First-principles data

When antimony incorporated on the silicon sublattice in ZnIn6SiN8 [P-42m] (substitution level 1/4) is calculated with SOGGA, the calculated E_LUMO − E_HOMO is 0.000 eV.
We ran HSE06 on a neutral thallium-on-platinum antisite (11-fold site) in Pt5TlP [P4/mmm] (28-atom host supercell, chemical potentials taken from the elemental phases) (remark: doubtful: it includes the strain energy of another functional's geometry) and found that its ΔEf is 2.59 eV.
When Cr2TaNbC4 [R-3m] is calculated with HSE06, the DOS near EF (about ±0.4 eV) is 0.175 states/eV per atom, the spin polarisation near the Fermi level is 17.24 % and the maximum atom-resolved spin moment is 2.530 μ_B.
When the (100) surface of TiNi3 [I4/mmm] (7.1 Å film) is calculated with AM05, the work function φ is 3.90 eV.
We ran OFR2 on BaSrCaRuO6 [F-43m] (remark: not the ground state) and found that its calculated band gap Eg is 0.00 eV.
We ran HSE06 on the (1 1 0) surface of Cs2RbScF6 [Fm-3m] (6.6 Å thick film) and found that its γ_surf is 0.24 J/m².
We ran HSE12s on the (0 1 0) surface of CdZn3S3Te [Cm] (5.9 Å thick film) and found that its calculated band gap Eg is 3.10 eV.
We ran r2SCAN on Y2ZrC3 [C2/m] and found that its calculated band gap Eg is 0.00 eV.
We ran PBEsol on MgH4O2Br2 [C2/m] (remark: doubtful) and found that its b-axis length is 8.510 Å.
We ran HSE06 on a (001) film of Fe4Al3 (about 10 Å thick ({100} on the underlying cubic axes), with Ga for the outermost Al) (remark: doubtful) and found that its work function φ is 3.86 eV.
We ran HSE06+SOC on Re substituting for Mg in MgO2 [Pa-3] (1 in 8) and found that its M_tot per cell is 3.013 μ_B, its maximum atom-resolved spin moment is 0.696 μ_B and its magnitude of the largest atomic orbital magnetic moment is 0.053 μ_B.
We ran r2SCAN on the (1 1 0) surface of InSn3Se4 [P4/mmm] (8.9 Å thick film) and found that its work function φ is 4.23 eV.
When the (1 0 0) surface of Mn5Fe2 [C2/c] (10.7 Å thick film) is calculated with PBEsol (remark: doubtful), the net spin moment is 0.18 Bohr magnetons per atom.
We ran PBEsol on NbPtCu4 [F-43m] (remark: doubtful: the average over energy may be far from the value at the Fermi level itself, and can even change the other way) and found that its DOS near EF (about ±0.4 eV) is 0.488 states/eV per atom.
We ran GFN1-xTB (tight binding) on a neutral silicon vacancy (site 4 of 5) in MoSi5C6 [P3m1] (cell size N_atoms = 48) and found that its DOS near EF (about ±0.4 eV) is 0.266 states/eV per atom.
When TaMo2WSe8 [Pmm2] is calculated with MACE-MPA-0 (machine-learned potential) (remark: doubtful: it includes the strain energy of another functional's geometry), the mixing energy relative to TaW3Se8 and TaMo3Se8 in the Pmm2 structure is 5.711 meV per atom.
When the neutral oxygen self-interstitial in sodium aurate [P21/m] (32-atom host supercell, chemical potentials taken from the elemental phases) is calculated with MACE-MPA-0 (machine-learned potential), the ΔEf is 0.93 eV.
We ran MACE-MPA-0 (machine-learned potential) on V7Co6 [R-3m] and found that its volume is 11.9 Å^3/atom.
We ran DD-RSH-CAM on zirconium incorporated on the hafnium sublattice in HfNb3O6 [R-3] (substitution level 1/4) and found that its calculated largest Eg near the Fermi energy is 2.401 eV and its calculated E_LUMO − E_HOMO is 2.401 eV.
We ran optB88-vdW on Zr2TiIr2In3 [Amm2] and found that its DOS near EF (about ±0.4 eV) is 0.478 states/eV per atom.
When Cl substituting for Te (site 2 of 2) in Y8As3Te4S [R-3m] (25% Cl) is calculated with TM, the DOS near EF (about ±0.4 eV) is 0.408 states/eV per atom.
In the lab, undoped Pb3O4 (red lead, P42/mbc) shows a band gap of 2.25 eV. We ran r2SCAN on manganese incorporated on the lead sublattice (3-fold site) in lead(II,IV) oxide [P42/mbc] (substitution level 1/12) (remark: doubtful: the moment doesn't fit the electron count, so bands are partly filled on this k-mesh) and found that its calculated largest Eg near the Fermi energy is 0.933 eV and its calculated E_LUMO − E_HOMO is 0.000 eV.
We ran WC on Ti5AlPb2 [I4/mcm] (remark: doubtful: it includes the strain energy of another functional's geometry) and found that its ΔHf is -0.18 eV per atom.
When the (10-10) surface of Ca3Mg3In2Ga [P-62m] (6.9 Å film) is calculated with r2SCAN, the γ_surf is 0.89 J/m².
We ran r2SCAN+SOC on Nb2VCN2 [P3m1] and found that its DOS near EF (about ±0.4 eV) is 0.416 states/eV per atom.
When antiperovskite Ti3TlC is calculated with HSEsol, the volume is 14.7 Å^3/atom.
We ran PBEsol on C substituting for O in GdVO4 [I41/amd] (1 in 24) and found that its M_tot per cell is 44 μ_B and its maximum atom-resolved spin moment is 6.903 μ_B.
We ran HSE06 on the (11-20) surface of Sc2InSe [R-3m] (3.6 Å thick film) (remark: doubtful: it includes the strain energy of another functional's geometry) and found that its γ_surf is 1.05 J/m².
When a neutral copper vacancy in copper disulfide [R-3m] (cell size N_atoms = 24) is calculated with PBEsol, the DOS near EF (about ±0.4 eV) is 0.406 states/eV per atom.
In the lab, TlS (I4/mcm) shows a formation enthalpy of -52.72 kJ/mol (298 K). We ran SevenNet-l3i5 (machine-learned potential) on tetragonal TlS [I4/mcm] and found that its ΔHf is -0.22 eV per atom.
We ran SevenNet-l3i5 (machine-learned potential) on the (1 1 0) surface of AuBi [Fm-3m] (6.2 Å thick film) and found that its γ_surf is 0.51 J/m².
When CdCl2-type cobalt(II) chloride is calculated with PBEsol, the net spin moment is 1.00 Bohr magnetons per atom.